Q: What does rev-vdW-DF2 give for an ordered monolayer of the thiol C6HF5S (R-SH → RS* + ½ H2, R = pentafluorophenyl) on bare Cu(100) (2.63 molecules per nm², 1 per cell) (remark: without the metal adatoms that real thiolates bind)?
A: The average number of molecule–surface bonds is 4 per molecule and the mean bonding distance between sulfur in the molecule and copper in the surface is 2.33 angstrom.